CdMnO2 (No. 123) | r2SCAN+U | theoretical bandgap energy 0.89 eV
Ba2AgTeO6 (I4/m) | r2SCAN meta-GGA | maximum local magnetic moment 0.41 Bohr magnetons | magnetization 0.00 T | min(E_non-FM) − EFM -10.3 meV per magnetic atom
Mg4Co2GeO8 (No. 156) | r2SCAN+U (remark: the magnetic order is undecided) | maximum local magnetic moment 2.59 Bohr magnetons | magnetization 0.00 T | min(E_non-FM) − EFM -31 meV per magnetic atom
LuAgTl (No. 189) | r2SCAN meta-GGA | bulk modulus 78 GPa
CuNiF5 (No. 15) | r2SCAN+U | theoretical min. direct gap 0.63 eV
C3N3Br3 (No. 15) | r2SCAN+rVV10 | magnetic moment 0.00 Bohr magnetons per atom
LaOsRh2Si2 (No. 65) | r2SCAN meta-GGA | theoretical bandgap energy 0.00 eV
MgRu2P2 (I4/mmm) | DFT (PBE) | formation energy per atom -0.67 eV per atom